Calculated properties

ZnSnN2 (space group Pm) by DFT (LDA) => ΔE relative to the Pna21 configuration 54.78 meV/atom